Compound & System & Theory & Remark & Shortest bond from adsorbate O to surface Ti [Å] & Largest change in C-O bond length on adsorption [Å] & Largest change in C-C bond length on adsorption [Å] & Largest change in C-H bond length on adsorption [Å] \\
\hline
benzaldehyde adsorbed on TiN(111), with a full layer of O in the places of the next N & coverage 1.08 per nm², intact & r²SCAN+rVV10 & an idealized termination; a bond of the surface opens & 1.91 & 0.095 & -0.062 & -0.020 \\